First-principles data

formula, space group, system, method, remark, result, experiment
Ca2SnO4, "Pbam, no. 55", -, "r²SCAN (on a learned potential's structures, which DFT didn't relax again where its forces were small, with any size correction from that potential's own relaxations)", -, migration energy E_m of Cu_i along the easiest route 0.519 eV, -
MgTiGa2, P4/mmm, (110) surface, r²SCAN, -, workfunction 4.21 eV, -
HoGa2, P6/mmm, (0001) surface, r²SCAN, -, surface energy per unit area 1.64 J/m^2, -
BaAg3Sb2, C2/m, -, r²SCAN+rVV10, -, D_calc 7.63 g/cm3; energy relative to competing phases 28 meV per atom; cohesive energy 3.35 eV per atom; total DOS at the Fermi energy 0.22 per eV per atom, -
SiSeS, Ima2, -, HSE06 with spin-orbit coupling, -, computed energy gap 3.21 eV, -
hexagonal close-packed Al, -, -, r²SCAN, -, D_calc 2.80 g/cm3; energy relative to competing phases 39 meV per atom; cohesive energy 3.55 eV per atom; total DOS at the Fermi energy 0.39 per eV per atom, "Al (Fm-3m): cohesive energy = 330 kJ/mol (sublimation enthalpy at 298 K); Al (cubic, Fm-3m): density = 2.7 g/cm³ (293 K)"
GaTi8N4, "I4/m, no. 87", point defect Al_{i}, r²SCAN, "for that concentration alone, with the framework broken", Al–host binding energy for a single guest atom -1.93 eV, -
Fe3GaAl2, "P4/mmm, no. 123", (110) facet, r²SCAN, "on (110), next to Al and Fe", "N2 dissociation barrier relative to the adsorbed molecule at the r2SCAN level 1.41 eV; E_a(N2(g) dissociative adsorption, r2SCAN) 1.09 eV; final-state energy for N2 dissociation onto adjacent sites (r2SCAN) -2.23 eV; r2SCAN saddle-point energy for N2 dissociation 1.091 eV", -
Cu2BeSiS4, "I-4, no. 82", -, HSE, -, computed minimum direct energy gap 2.99 eV, -
Cu12Sb3AsS16, "Amm2, no. 38", (010) facet, r²SCAN, -, surface energy per unit area 0.30 J/m^2, -
CoIn3, "P42/mnm, no. 136", "(111) facet, non-spin-polarized", RPBE, -, surface energy per unit area 0.55 J/m^2, -
DyBiSe3, "R3m, no. 160", -, r²SCAN+rVV10, -, D_calc 7.11 g/cm3; energy relative to competing phases 38 meV per atom, -
L12 VRh3, -, (111) facet, "RPA, on RPBE's structures", -, CO adsorption energy E_ads calculated within the random-phase approximation (RPA) -1.57 eV, -
Ti8ON4, R-3m, "(01-12) surface, slab: large", RPBE, -, RPBE-calculated hydrogen adsorption energy ΔE_H* -0.70 eV, -
MgZrPt6, "P4/mmm, no. 123", (113) facet, r²SCAN, -, surface energy per unit area 2.06 J/m^2, -
RbB6, "Pm-3m, no. 221", -, r²SCAN, -, cell volume per atom 11.1 Å^3/atom, -